Relaxed structures from a DFT study of Sc on Y's site in YAl3N4 (Cm)

They can include metastable forms and reference structures, such as a clean host or a free molecule. Learned potentials proposed many of the starting structures, and made any amorphous part.

A periodic cell (Al27N36ScY8), relaxed in r2SCAN with forces of up to 0.11 eV/Å left:
72
Lattice="0 -9.8123 0 9.1326 0 5.0285 -8.6343 -4.9061 5.0669" pbc="T T T"
N 0.134 -8.279 1.273
N 0.151 -4.906 1.323
N 0.133 -1.532 1.273
Al 1.837 -8.203 2.058
Al 1.852 -4.904 2.076
Al 1.837 -1.604 2.058
Al -1.33 -8.203 2.428
Al -1.332 -4.907 2.433
Al -1.331 -1.613 2.428
N -1.213 -9.814 3.442
N 4.739 -8.187 3.441
N -1.199 -6.555 3.41
N 4.713 -4.908 3.417
N -1.199 -3.26 3.41
N 4.739 -1.63 3.441
N 1.287 -8.177 3.929
N 1.29 -4.902 3.946
N 1.286 -1.628 3.929
N -4.641 -9.809 3.963
N -4.643 -6.527 3.976
N -4.642 -3.28 3.974
Al 6.328 -4.902 4.449
Al -5.522 -11.449 4.48
Al 0.401 -9.809 4.461
Al -5.522 -8.171 4.482
Al 6.352 -8.179 4.473
Al 0.407 -6.54 4.456
Al -5.548 -4.903 4.511
Al 0.406 -3.265 4.456
Al 6.352 -1.626 4.474
Y -2.708 -9.814 5.048
Y 3.218 -8.164 5.033
Y -2.691 -6.53 5.042
Y 3.22 -4.905 5.035
Y -2.692 -3.282 5.042
Y 3.218 -1.649 5.033
Y -8.622 -8.151 5.061
N -2.567 -11.458 6.389
N 3.351 -9.813 6.371
N -2.568 -8.168 6.389
N 3.343 -6.53 6.403
N -2.538 -4.906 6.416
N 3.342 -3.282 6.403
N -5.83 -11.458 6.522
N 0.103 -9.809 6.502
N -5.83 -8.162 6.523
N 6.019 -8.174 6.501
N 0.11 -6.541 6.507
N -5.791 -4.904 6.54
N 6.023 -4.905 6.493
N 0.11 -3.267 6.507
N 6.019 -1.634 6.5
Al -0.86 -11.446 7.133
Al 5.055 -9.81 7.122
Al -0.86 -8.174 7.132
Al 5.058 -6.536 7.131
Al 5.057 -3.274 7.13
Al -0.831 -4.905 7.16
Al -4.044 -11.461 7.509
Al 1.872 -9.815 7.49
Al -4.043 -8.168 7.509
Al 1.861 -6.538 7.517
Al -4.031 -4.908 7.514
Al 1.859 -3.28 7.515
N 2 -11.446 8.477
N 2 -8.186 8.478
N 1.926 -4.909 8.556
N -1.418 -11.44 9.003
N -1.417 -8.175 9.004
N -1.337 -4.902 9.058
Y 0.511 -11.475 10.086
Sc 0.494 -4.905 10.079

A periodic cell (Al27N36ScY8, charge +2), relaxed in r2SCAN with forces of up to 0.47 eV/Å left:
72
Lattice="0 -9.8123 0 9.1326 0 5.0285 -8.6343 -4.9061 5.0669" pbc="T T T"
Y 0.041 -6.764 0.199
Y 0.042 -3.049 0.198
N 0.15 -4.906 1.184
N 0.15 -9.01 1.398
N 0.15 -0.806 1.399
Al 1.831 -4.906 2.048
Al 1.959 -8.339 2.135
Al 1.959 -1.472 2.136
Al -1.333 -4.906 2.33
Al -1.42 -11.28 2.479
Al -1.418 -8.343 2.478
N -1.1 -6.613 3.217
N -1.1 -3.198 3.217
N 4.758 -4.906 3.39
N 4.712 -8.199 3.454
N 4.712 -1.613 3.452
N -1.319 -9.812 3.63
N 1.3 -11.402 3.936
N 1.299 -8.222 3.936
N 1.302 -4.906 3.899
N -4.707 -9.81 4.028
N -4.608 -6.554 3.969
N -4.609 -3.256 3.968
Al 0.455 -6.563 4.386
Al 0.454 -3.249 4.386
Al -5.562 -11.474 4.49
Al 6.314 -8.178 4.462
Al -5.563 -8.147 4.491
Al -5.476 -4.905 4.498
Al 6.398 -4.905 4.466
Al 6.313 -1.631 4.462
Al 0.369 -9.812 4.558
Y -2.613 -6.583 4.946
Y -2.613 -3.231 4.947
Y 3.245 -4.908 5.015
Y 3.213 -11.406 5.077
Y 3.212 -8.22 5.076
Y -2.822 -9.814 5.217
N -2.554 -4.908 6.256
N -2.557 -11.533 6.442
N -2.558 -8.095 6.441
N 3.355 -6.549 6.374
N 3.353 -3.266 6.375
N -5.933 -11.517 6.523
N 6.011 -11.406 6.504
N 3.28 -9.813 6.486
N 6.012 -8.215 6.506
N -5.933 -8.105 6.524
N 0.115 -6.538 6.453
N -5.666 -4.905 6.534
N 6.018 -4.904 6.486
N 0.114 -3.275 6.452
N 0.082 -9.812 6.564
Al -0.87 -4.906 7.001
Al 5.055 -6.543 7.119
Al 5.053 -3.267 7.119
Al -0.837 -11.469 7.183
Al 4.995 -9.81 7.188
Al -0.837 -8.155 7.184
Al -4.044 -11.498 7.535
Al -4.044 -8.126 7.535
Al 1.872 -6.551 7.465
Al -3.944 -4.905 7.485
Al 1.871 -3.263 7.467
Al 1.793 -9.813 7.602
N 2.025 -4.907 8.471
N 1.897 -11.502 8.569
N 1.897 -8.125 8.568
N -1.458 -4.903 8.908
N -1.334 -11.485 9.084
N -1.334 -8.135 9.084
Sc 0.406 -4.909 9.634

A periodic cell (Al27N36ScY8, charge +1, atomic moments summing to 0.6 μB), relaxed in r2SCAN with forces of up to 0.14 eV/Å left:
72
Lattice="0 -9.8123 0 9.1326 0 5.0285 -8.6343 -4.9061 5.0669" pbc="T T T"
Y 0.089 -2.999 0.199
N 1.059 -1.116 1.032
N -0.025 -8.154 1.186
N 0.174 -4.799 1.348
Al 1.659 -8.206 2.003
Al 1.865 -4.953 2.108
Al 2.217 -1.762 2.252
Al -1.555 -11.373 2.398
Al -1.385 -8.15 2.431
Al -1.34 -4.886 2.428
N -1.183 -3.169 3.331
N -1.213 -9.826 3.377
N -1.269 -6.516 3.449
N 4.798 -8.188 3.501
N 4.753 -4.968 3.459
N 4.796 -1.701 3.479
N 7.109 -9.815 3.928
N 1.205 -8.202 3.868
N -4.645 -9.829 4.001
N -4.743 -6.551 3.971
N 1.259 -4.932 3.957
N -4.693 -3.35 4.008
N 1.397 -1.665 3.957
Al 0.406 -9.859 4.419
Al -5.711 -4.95 4.405
Al 0.425 -3.255 4.429
Al -5.538 -11.488 4.482
Al -5.558 -8.214 4.502
Al 0.354 -6.564 4.46
Al 6.359 -4.918 4.49
Al 6.359 -8.075 4.6
Al 6.419 -1.743 4.624
Sc 9.005 -9.742 4.972
Y 3.148 -8.17 4.961
Y 3.196 -4.929 5.032
Y -2.699 -3.322 5.014
Y 3.314 -11.446 5.141
Y -2.681 -9.827 5.058
Y -2.795 -6.567 5.077
N -6.31 -5.001 6.285
N -2.593 -11.505 6.366
N 3.294 -9.732 6.385
N -2.513 -8.2 6.416
N 3.311 -6.571 6.381
N -2.401 -4.932 6.367
N 0.105 -3.251 6.445
N 3.314 -3.33 6.407
N -5.869 -11.525 6.534
N 5.831 -11.454 6.545
N 0.086 -9.845 6.476
N 0.142 -6.604 6.485
N 6.003 -4.918 6.523
N -5.701 -8.28 6.589
N 5.983 -8.164 6.553
Al -0.88 -11.468 7.118
Al 5.002 -6.549 7.144
Al -0.675 -4.933 7.071
Al 4.967 -9.757 7.165
Al -0.815 -8.205 7.17
Al 4.985 -3.338 7.172
Al -4.039 -11.506 7.516
Al 1.823 -9.807 7.496
Al 1.835 -6.587 7.5
Al 1.809 -3.263 7.464
Al -3.949 -8.258 7.555
Al -3.23 -4.93 7.96
N 2.008 -11.459 8.441
N 1.765 -4.898 8.433
N 1.917 -8.215 8.551
N -1.397 -11.439 9.007
N -1.328 -8.219 9.078
Y 0.531 -11.316 10.044

A periodic cell (Al27N36ScY8, charge +2), relaxed in r2SCAN with forces of up to 0.33 eV/Å left:
72
Lattice="0 -9.8123 0 9.1326 0 5.0285 -8.6343 -4.9061 5.0669" pbc="T T T"
Y 0.07 -3.021 0.131
N 0.864 -1.154 1.024
N -0.056 -8.104 1.179
N 2.096 -0.141 1.171
N 0.171 -4.755 1.36
Al 1.614 -8.184 2.011
Al 1.862 -4.943 2.115
Al 2.101 -1.79 2.217
Al -1.397 -8.128 2.44
Al -1.342 -4.885 2.44
Al -1.529 -11.368 2.564
N -1.211 -9.787 3.416
N -1.194 -3.182 3.376
N 4.825 -8.19 3.509
N -1.26 -6.506 3.458
N 4.743 -4.963 3.453
N 4.793 -1.684 3.481
N 1.215 -8.198 3.874
N 1.343 -1.664 3.935
N -4.635 -9.846 3.992
N -4.743 -6.559 3.982
N 1.271 -4.928 3.966
N -4.695 -3.365 4.008
N 7.154 -0.038 3.969
Al 0.405 -9.836 4.445
Al -5.718 -4.966 4.376
Al 0.419 -3.272 4.45
Al -5.537 -11.5 4.486
Al -5.55 -8.229 4.501
Al 0.366 -6.561 4.463
Al 6.351 -4.926 4.485
Al 6.374 -8.071 4.625
Al 6.371 -1.767 4.58
Y 3.168 -8.18 4.961
Y 3.209 -4.93 5.048
Y 3.26 -11.442 5.087
Y -2.695 -9.819 5.089
Y -2.789 -6.563 5.078
Y -2.718 -3.343 5.051
N -2.585 -11.51 6.375
N 3.33 -9.768 6.377
N -2.519 -8.189 6.431
N 3.329 -6.586 6.376
N -2.372 -4.945 6.389
N 0.129 -3.254 6.448
N 3.364 -3.291 6.391
N -5.877 -11.533 6.537
N 0.098 -9.85 6.477
N 0.153 -6.62 6.481
N 6.015 -4.925 6.52
N 6.006 -1.647 6.533
N -5.72 -8.261 6.583
N 5.988 -8.162 6.563
Al -0.869 -11.475 7.122
Al 5.011 -6.551 7.15
Al -0.639 -4.947 7.056
Al 5.004 -9.764 7.159
Al -0.811 -8.21 7.16
Al 5.028 -3.343 7.164
Al 1.845 -3.249 7.444
Al -4.036 -11.508 7.523
Al 1.847 -9.825 7.487
Al 1.847 -6.608 7.475
Al -3.969 -8.244 7.554
Al -3.203 -4.922 7.973
N 2.012 -11.469 8.445
N 1.792 -4.905 8.376
N 1.929 -8.234 8.543
N -1.39 -11.441 9.009
N -1.341 -8.214 9.074
Sc 0.435 -14.515 9.942
Y 0.535 -11.262 10.042

A periodic cell (Al54N72ScY17), relaxed in r2SCAN:
144
Lattice="-6.4205 -3.2708 -10.0826 -5.9223 -11.4476 0.0128 -11.8446 6.5415 0.0256" pbc="T T T"
Y -12.33 -11.484 -10.065
Y -12.328 -8.194 -10.066
Y -18.263 -6.535 -10.054
Y -12.32 -4.915 -10.069
Y -18.251 -3.255 -10.054
Y -18.263 -9.809 -10.049
N -12.197 -13.185 -8.782
N -18.122 1.738 -8.774
N -12.188 -9.838 -8.723
N -18.105 -8.171 -8.703
N -12.19 -6.553 -8.718
N -18.117 -4.898 -8.707
N -12.195 -3.274 -8.72
N -18.112 -1.609 -8.715
N -12.194 -0.002 -8.718
N -15.444 -9.812 -8.596
N -21.337 -8.176 -8.569
N -9.524 -8.184 -8.613
N -15.442 -6.54 -8.595
N -21.377 -4.919 -8.587
N -9.525 -4.907 -8.613
N -15.449 -3.267 -8.598
N -9.526 -1.638 -8.614
N -15.456 0.013 -8.601
Al -10.484 -9.822 -7.98
Al -16.402 -8.175 -7.964
Al -22.337 -6.573 -7.977
Al -10.483 -6.546 -7.981
Al -16.41 -4.905 -7.967
Al -10.489 -3.273 -7.982
Al -16.409 -1.626 -7.971
Al -10.485 -0.001 -7.981
Al -16.417 1.668 -7.995
Al -7.746 -4.876 -7.652
Al -7.747 -1.665 -7.651
Al -13.673 -9.82 -7.617
Al -19.584 -8.173 -7.588
Al -13.674 -6.545 -7.611
Al -19.6 -4.905 -7.597
Al -13.679 -3.271 -7.612
Al -19.597 -1.627 -7.609
Al -13.68 0.003 -7.611
N -13.538 -11.47 -6.655
N -7.618 -6.52 -6.67
N -13.551 -8.185 -6.621
N -19.468 -6.536 -6.6
N -13.552 -4.908 -6.623
N -19.476 -3.262 -6.613
N -7.637 -3.27 -6.632
N -13.562 -1.635 -6.621
N -13.543 1.635 -6.62
N -11.043 -9.816 -6.108
N -16.966 -8.177 -6.092
N -11.045 -6.544 -6.109
N -16.972 -4.904 -6.097
N -11.056 -3.272 -6.114
N -16.971 -1.632 -6.102
N -5.128 -1.64 -6.146
N -11.045 -0.005 -6.11
N -16.981 1.644 -6.128
Al -11.934 -11.454 -5.614
Al -11.933 -8.18 -5.596
Al -17.857 -6.541 -5.576
Al -11.939 -4.91 -5.596
Al -17.859 -3.267 -5.585
Al -6.022 -3.268 -5.618
Al -11.944 -1.637 -5.598
Al -17.858 0.007 -5.604
Al -11.933 1.632 -5.594
Y -9.125 -13.074 -5.019
Y -9.115 -9.818 -5.011
Y -15.042 -8.165 -4.997
Y -9.105 -6.538 -5.041
Y -15.047 -4.908 -5.007
Y -9.131 -3.27 -5.023
Y -15.051 -1.651 -4.997
Y -9.106 -0.001 -5.042
Y -15.054 1.634 -5.025
N -8.976 -8.169 -3.683
N -8.98 -4.91 -3.679
N -8.98 -1.629 -3.68
N -14.904 0.002 -3.671
N -8.977 1.63 -3.684
N -14.898 3.269 -3.675
N -8.954 -11.451 -3.649
N -14.915 -6.526 -3.637
N -6.31 -6.535 -3.581
N -12.236 -4.908 -3.552
N -14.92 -3.29 -3.638
N -6.303 -3.266 -3.569
N -12.242 -1.643 -3.553
N -6.304 -0.002 -3.575
N -12.23 1.63 -3.556
N -12.235 -8.176 -3.548
N -18.147 -6.543 -3.533
N -18.152 -3.268 -3.538
Al -7.27 -8.17 -2.94
Al -13.201 -6.536 -2.913
Al -19.088 -4.908 -2.885
Al -7.271 -4.903 -2.941
Al -13.206 -3.28 -2.915
Al -7.273 -1.634 -2.942
Al -13.199 -0.002 -2.929
Al -7.272 1.633 -2.942
Al -13.193 3.266 -2.929
Al -10.455 -8.175 -2.566
Al -10.463 -4.908 -2.568
Al -4.529 -3.264 -2.58
Al -10.465 -1.636 -2.571
Al -16.388 0.007 -2.56
Al -4.534 0 -2.581
Al -10.461 1.628 -2.573
Al -16.4 -6.536 -2.527
Al -16.405 -3.277 -2.529
N -10.312 -9.818 -1.582
N -10.343 -6.541 -1.578
N -4.416 -4.9 -1.599
N -10.341 -3.27 -1.582
N -16.268 -1.624 -1.572
N -4.391 -1.626 -1.59
N -10.336 -0.004 -1.584
N -10.339 3.259 -1.586
N -16.341 -4.906 -1.487
N -7.834 -8.17 -1.071
N -7.837 -4.905 -1.072
N -7.83 -1.637 -1.071
N -13.76 -0.003 -1.059
N -7.831 1.634 -1.071
N -13.756 3.266 -1.06
N -13.779 -6.533 -1.047
N -13.78 -3.279 -1.049
N -1.827 0 -1.03
Al -8.726 -6.54 -0.556
Al -8.726 -3.27 -0.556
Al -2.776 -1.629 -0.556
Al -8.722 -0.003 -0.557
Al -8.728 3.267 -0.557
Al -8.698 -9.818 -0.545
Al -14.68 -4.906 -0.51
Al -14.655 -1.634 -0.545
Al -14.646 1.635 -0.546
Sc -5.922 -11.446 0.014
Y -5.898 1.634 0.011
Y -11.829 3.308 0.025

A periodic cell (Al27N36ScY8), relaxed in HSE06 with forces of up to 0.26 eV/Å left:
72
Lattice="0 -9.8123 0 9.1326 0 5.0285 -8.6343 -4.9061 5.0669" pbc="T T T"
N 0.137 -8.273 1.264
N 0.147 -4.906 1.318
N 0.138 -1.539 1.264
Al 1.841 -8.206 2.057
Al 1.849 -4.904 2.075
Al 1.842 -1.602 2.058
Al -1.326 -8.204 2.423
Al -1.332 -4.907 2.431
Al -1.324 -1.609 2.421
N -1.214 -9.813 3.443
N 4.737 -8.183 3.446
N -1.207 -6.555 3.409
N 4.71 -4.906 3.424
N -1.206 -3.258 3.408
N 4.738 -1.63 3.447
N 1.289 -8.178 3.929
N 1.291 -4.904 3.947
N 1.291 -1.63 3.93
N -4.634 -9.81 3.965
N -4.638 -6.53 3.978
N -4.638 -3.277 3.979
Al 0.401 -6.543 4.449
Al 0.402 -3.265 4.449
Al -5.525 -11.446 4.479
Al 0.399 -9.811 4.459
Al -5.524 -8.174 4.479
Al 6.353 -8.183 4.472
Al -5.548 -4.904 4.508
Al 6.328 -4.906 4.45
Al 6.354 -1.627 4.472
Y -2.706 -9.812 5.049
Y 3.217 -8.175 5.035
Y -2.692 -6.537 5.045
Y 3.216 -4.909 5.041
Y -2.689 -3.277 5.045
Y 3.218 -1.635 5.036
Y -8.62 -11.468 5.061
Y -8.62 -8.152 5.058
N -2.567 -11.456 6.386
N 3.348 -9.812 6.369
N -2.566 -8.17 6.387
N 3.335 -6.533 6.396
N -2.539 -4.907 6.41
N 3.337 -3.28 6.394
N -5.829 -11.457 6.523
N 0.101 -9.812 6.502
N -5.83 -8.164 6.522
N 6.018 -8.173 6.501
N 0.107 -6.542 6.503
N -5.785 -4.904 6.539
N 6.016 -4.904 6.497
N 0.11 -3.267 6.503
N 6.019 -1.636 6.501
Al -0.859 -11.449 7.135
Al 5.054 -9.811 7.12
Al -0.858 -8.175 7.136
Al 5.05 -6.537 7.129
Al 5.051 -3.272 7.131
Al -0.83 -4.904 7.158
Al -4.038 -11.458 7.51
Al 1.875 -9.812 7.492
Al -4.039 -8.167 7.509
Al 1.859 -6.534 7.516
Al -4.027 -4.907 7.518
Al 1.861 -3.278 7.516
N 1.996 -11.444 8.48
N 1.996 -8.181 8.48
N 1.919 -4.906 8.566
N -1.413 -11.443 9.008
N -1.415 -8.179 9.009
N -1.326 -4.904 9.061
Sc 0.497 -4.906 10.09

A periodic cell (Al27N36ScY8, charge +1, net moment 1 μB), relaxed in HSE06 with forces of up to 0.21 eV/Å left:
72
Lattice="0 -9.8123 0 9.1326 0 5.0285 -8.6343 -4.9061 5.0669" pbc="T T T"
N 0.118 -1.563 1.249
N 0.135 -8.306 1.253
N 0.128 -4.941 1.406
Al 1.845 -8.22 2.054
Al 1.891 -4.909 2.117
Al 1.823 -1.605 2.055
Al -1.347 -8.262 2.37
Al -1.418 -4.832 2.416
Al -1.341 -1.606 2.418
N -1.118 -6.535 3.29
N -1.222 -9.808 3.445
N 4.741 -8.195 3.43
N 4.711 -4.901 3.404
N -1.216 -3.249 3.423
N 4.739 -1.638 3.448
N 1.293 -8.175 3.923
N 1.277 -1.624 3.924
N -4.642 -9.808 3.967
N -4.582 -6.529 3.994
N 1.317 -4.891 3.969
N -4.643 -3.268 3.984
Al 6.329 -4.901 4.427
Al -5.532 -11.443 4.477
Al 0.396 -9.807 4.463
Al -5.509 -8.162 4.479
Al 6.354 -8.184 4.457
Al 0.476 -6.534 4.472
Al -5.533 -4.909 4.511
Al 0.405 -3.258 4.466
Al 6.356 -1.63 4.475
Y 3.231 -8.17 5.03
Y -2.594 -6.529 5.016
Y 3.21 -1.636 5.029
Y -8.615 -11.498 5.069
Y -2.717 -9.813 5.056
Y -8.601 -8.189 5.073
Y 3.254 -4.893 5.057
Y -2.704 -3.275 5.06
N -2.568 -11.452 6.393
N 3.34 -9.808 6.368
N -2.572 -8.144 6.371
N 3.334 -6.535 6.402
N -2.553 -4.935 6.394
N 3.327 -3.261 6.404
N -5.85 -11.459 6.525
N 0.096 -9.805 6.501
N -5.855 -8.169 6.517
N 6.014 -8.174 6.496
N 0.093 -6.539 6.478
N -5.798 -4.914 6.538
N 5.995 -4.891 6.488
N 0.097 -3.267 6.507
N 6.014 -1.629 6.503
Al -0.856 -11.443 7.137
Al 5.043 -9.814 7.123
Al -0.859 -8.177 7.134
Al 5.043 -6.54 7.132
Al 5.035 -3.247 7.139
Al -0.837 -4.901 7.156
Al -4.042 -11.462 7.511
Al 1.868 -9.809 7.486
Al -4.045 -8.156 7.498
Al 1.854 -6.536 7.512
Al -4.037 -4.927 7.508
Al 1.852 -3.279 7.518
N 1.976 -11.438 8.487
N 1.993 -8.173 8.486
N 1.931 -4.915 8.558
N -1.403 -11.439 9.015
N -1.389 -8.177 9.011
N -1.326 -4.905 9.052
Sc 0.501 -4.934 10.061

A periodic cell (Al27N36ScY8, charge +2), relaxed in HSE06 with forces of up to 0.11 eV/Å left:
72
Lattice="0 -9.8123 0 9.1326 0 5.0285 -8.6343 -4.9061 5.0669" pbc="T T T"
Y 0.076 -3.024 0.12
N 0.837 -1.157 1.018
N -0.066 -8.113 1.17
N 2.07 -0.151 1.159
N 0.172 -4.75 1.357
Al 1.603 -8.187 2.003
Al 1.864 -4.944 2.114
Al 2.078 -1.793 2.207
Al -1.397 -8.134 2.44
Al -1.338 -4.888 2.439
Al -1.529 -11.376 2.567
N -1.218 -9.796 3.422
N -1.199 -3.185 3.384
N 4.831 -8.192 3.519
N -1.261 -6.51 3.46
N 4.741 -4.96 3.456
N 4.796 -1.682 3.489
N 1.222 -8.201 3.87
N 1.344 -1.661 3.935
N -4.629 -9.846 3.994
N -4.738 -6.555 3.986
N 1.276 -4.926 3.965
N -4.693 -3.368 4.013
N 7.156 -0.034 3.97
Al 0.402 -9.834 4.447
Al -5.728 -4.968 4.372
Al 0.421 -3.27 4.45
Al -5.537 -11.501 4.484
Al -5.548 -8.227 4.494
Al 0.369 -6.561 4.457
Al 6.35 -4.916 4.486
Al 6.38 -8.058 4.633
Al 6.37 -1.766 4.585
Y 3.175 -8.182 4.962
Y 3.212 -4.929 5.048
Y 3.262 -11.444 5.079
Y -2.695 -9.82 5.093
Y -2.78 -6.559 5.077
Y -2.717 -3.342 5.053
N -2.585 -11.51 6.374
N 3.333 -9.772 6.37
N -2.52 -8.186 6.424
N 3.328 -6.586 6.372
N -2.372 -4.944 6.389
N 0.132 -3.251 6.449
N 3.367 -3.289 6.386
N -5.878 -11.538 6.537
N 0.097 -9.846 6.481
N 0.157 -6.617 6.478
N 6.016 -4.925 6.522
N 6.013 -1.649 6.539
N -5.721 -8.256 6.583
N 5.987 -8.159 6.568
Al -0.636 -4.945 7.05
Al -0.868 -11.473 7.123
Al 5.006 -9.763 7.159
Al -0.814 -8.206 7.16
Al 5.01 -6.549 7.152
Al 5.029 -3.346 7.169
Al 1.851 -3.249 7.443
Al -4.029 -11.509 7.531
Al 1.853 -9.829 7.486
Al 1.849 -6.609 7.475
Al -3.964 -8.241 7.556
Al -3.199 -4.923 7.974
N 1.783 -4.905 8.377
N 2.008 -11.471 8.45
N 1.931 -8.237 8.541
N -1.385 -11.429 9.013
N -1.334 -8.207 9.079
Sc 0.43 -14.521 9.938
Y 0.535 -11.267 10.05

A periodic cell (Al27N36ScY8, charge +1, net moment 1 μB), relaxed in HSE06 with forces of up to 0.36 eV/Å left:
72
Lattice="0 -9.8123 0 9.1326 0 5.0285 -8.6343 -4.9061 5.0669" pbc="T T T"
Y 0.1 -2.996 0.2
N 1.063 -1.115 1.009
N -0.036 -8.166 1.18
N 0.172 -4.795 1.346
Al 1.652 -8.207 1.994
Al 1.865 -4.955 2.107
Al 2.202 -1.766 2.244
Al -1.564 -11.382 2.404
Al -1.387 -8.158 2.435
Al -1.34 -4.89 2.432
N -1.194 -3.174 3.342
N -1.222 -9.836 3.385
N 4.803 -8.19 3.507
N -1.272 -6.522 3.452
N 4.754 -4.969 3.464
N 4.793 -1.697 3.483
N 7.109 -9.814 3.928
N 1.21 -8.204 3.864
N -4.64 -9.826 4.001
N -4.737 -6.548 3.974
N 1.262 -4.93 3.957
N -4.689 -3.351 4.009
N 1.401 -1.663 3.957
Al 0.405 -9.858 4.417
Al -5.721 -4.951 4.401
Al 0.424 -3.253 4.425
Al -5.536 -11.488 4.481
Al -5.56 -8.21 4.5
Al 0.355 -6.563 4.455
Al 6.361 -4.913 4.492
Al 6.362 -8.068 4.607
Al 6.415 -1.748 4.622
Sc 9.004 -9.739 4.964
Y 3.154 -8.17 4.961
Y 3.2 -4.929 5.033
Y -2.699 -3.325 5.019
Y 3.314 -11.445 5.135
Y -2.682 -9.826 5.063
Y -2.79 -6.563 5.075
N -6.329 -5.008 6.273
N -2.594 -11.505 6.363
N 3.293 -9.734 6.38
N -2.512 -8.196 6.413
N 3.308 -6.572 6.376
N -2.396 -4.932 6.366
N 3.314 -3.328 6.401
N 0.109 -3.247 6.444
N -5.871 -11.527 6.534
N 5.833 -11.455 6.545
N 0.085 -9.844 6.477
N 0.146 -6.602 6.484
N 6.003 -4.918 6.524
N -5.698 -8.28 6.594
N 5.981 -8.162 6.557
Al -0.88 -11.467 7.118
Al 5 -6.546 7.145
Al -0.668 -4.93 7.064
Al 4.965 -9.757 7.165
Al -0.814 -8.202 7.172
Al 4.984 -3.34 7.173
Al -4.034 -11.508 7.521
Al 1.825 -9.806 7.497
Al 1.837 -6.586 7.504
Al 1.813 -3.261 7.465
Al -3.944 -8.258 7.559
Al -3.228 -4.931 7.955
N 2.007 -11.457 8.445
N 1.754 -4.894 8.433
N 1.914 -8.216 8.554
N -1.392 -11.434 9.011
N -1.315 -8.216 9.086
Y 0.533 -11.321 10.051

A periodic cell (Al27N36ScY8, charge +2), relaxed in DD-RSH-CAM with forces of up to 0.18 eV/Å left:
72
Lattice="0 -9.8123 0 9.1326 0 5.0285 -8.6343 -4.9061 5.0669" pbc="T T T"
Y 0.083 -3.035 0.106
N 0.826 -1.168 1.011
N -0.071 -8.116 1.172
N 2.057 -0.159 1.151
N 0.169 -4.753 1.357
Al 1.594 -8.193 2.002
Al 1.858 -4.944 2.114
Al 2.058 -1.793 2.199
Al -1.398 -8.138 2.441
Al -1.337 -4.888 2.442
Al -1.539 -11.383 2.578
N -1.223 -9.802 3.426
N -1.204 -3.189 3.395
N 4.841 -8.192 3.524
N -1.257 -6.512 3.459
N 4.745 -4.954 3.456
N 4.811 -1.677 3.499
N 1.222 -8.206 3.869
N 1.341 -1.662 3.932
N -4.63 -9.845 3.993
N -4.734 -6.553 3.985
N 1.275 -4.925 3.965
N -4.696 -3.367 4.012
N 7.163 -0.031 3.973
Al 0.398 -9.835 4.442
Al -5.73 -4.97 4.368
Al 0.418 -3.27 4.449
Al -5.541 -11.5 4.48
Al -5.544 -8.223 4.488
Al 0.37 -6.562 4.451
Al 6.351 -4.913 4.483
Al 6.382 -8.054 4.636
Al 6.378 -1.766 4.591
Y 3.177 -8.185 4.962
Y 3.211 -4.928 5.044
Y 3.262 -11.444 5.072
Y -2.7 -9.816 5.099
Y -2.775 -6.555 5.076
Y -2.725 -3.343 5.062
N -2.583 -11.508 6.376
N 3.334 -9.775 6.367
N -2.523 -8.18 6.424
N 3.33 -6.584 6.367
N -2.37 -4.943 6.396
N 3.365 -3.288 6.381
N -5.881 -11.539 6.541
N 0.096 -9.844 6.484
N 0.157 -6.614 6.478
N 6.014 -4.923 6.526
N 0.134 -3.25 6.453
N 6.014 -1.652 6.546
N -5.726 -8.251 6.589
N 5.986 -8.158 6.571
Al -0.635 -4.943 7.043
Al -0.869 -11.471 7.125
Al 5.002 -9.762 7.158
Al -0.817 -8.202 7.156
Al 5.007 -6.549 7.151
Al 5.022 -3.348 7.168
Al 1.856 -3.249 7.442
Al -4.02 -11.508 7.537
Al 1.859 -9.829 7.485
Al 1.852 -6.605 7.468
Al -3.961 -8.233 7.559
Al -3.182 -4.921 7.984
N 2.007 -11.47 8.45
N 1.79 -4.903 8.374
N 1.942 -8.234 8.533
N -1.385 -11.426 9.016
N -1.332 -8.204 9.078
Sc 0.438 -14.525 9.936
Y 0.534 -11.274 10.053

A periodic cell (Al27N36ScY8, charge +1, net moment 1 μB), relaxed in DD-RSH-CAM with forces of up to 0.18 eV/Å left:
72
Lattice="0 -9.8123 0 9.1326 0 5.0285 -8.6343 -4.9061 5.0669" pbc="T T T"
Y 0.103 -3.003 0.189
N 1.076 -1.121 0.985
N -0.039 -8.162 1.181
N 0.17 -4.79 1.347
Al 1.643 -8.211 1.994
Al 1.86 -4.952 2.111
Al 2.183 -1.772 2.232
Al -1.576 -11.386 2.416
Al -1.39 -8.157 2.431
Al -1.339 -4.885 2.436
N -1.225 -9.834 3.387
N -1.202 -3.176 3.356
N 4.812 -8.188 3.513
N -1.269 -6.523 3.453
N 4.757 -4.963 3.469
N 4.814 -1.695 3.498
N 7.118 -9.812 3.937
N 1.214 -8.21 3.864
N 1.393 -1.667 3.947
N -4.645 -9.826 4.002
N -4.733 -6.549 3.974
N 1.264 -4.934 3.96
N -4.696 -3.35 4.008
Al 0.401 -9.859 4.408
Al 0.355 -6.567 4.448
Al -5.722 -4.955 4.397
Al 0.419 -3.257 4.424
Al -5.543 -11.489 4.475
Al -5.56 -8.207 4.492
Al 6.362 -4.912 4.491
Al 6.364 -8.065 4.611
Al 6.419 -1.751 4.632
Y 3.156 -8.173 4.959
Y 3.2 -4.93 5.033
Y -2.714 -3.324 5.028
Y 3.311 -11.447 5.125
Y -2.688 -9.824 5.063
Y -2.787 -6.558 5.077
N -6.346 -5.012 6.258
N -2.589 -11.5 6.365
N 3.293 -9.741 6.373
N -2.513 -8.193 6.408
N 3.311 -6.575 6.37
N -2.392 -4.931 6.37
N 3.313 -3.323 6.395
N 0.112 -3.247 6.447
N -5.876 -11.526 6.537
N 0.083 -9.844 6.479
N 0.146 -6.603 6.484
N 6 -4.917 6.531
N 5.833 -11.457 6.557
N -5.695 -8.277 6.605
N 5.978 -8.163 6.56
Al -0.879 -11.466 7.121
Al 4.997 -6.547 7.146
Al -0.665 -4.929 7.057
Al 4.959 -9.761 7.167
Al -0.818 -8.204 7.17
Al 4.976 -3.339 7.175
Al -4.019 -11.503 7.529
Al 1.829 -9.807 7.493
Al 1.84 -6.586 7.494
Al 1.818 -3.259 7.463
Al -3.935 -8.25 7.564
Al -3.203 -4.93 7.971
N 2.001 -11.455 8.448
N 1.762 -4.893 8.425
N 1.92 -8.214 8.546
N -1.39 -11.431 9.017
N -1.315 -8.217 9.086
Sc 0.375 -14.64 10.026
Y 0.533 -11.32 10.055
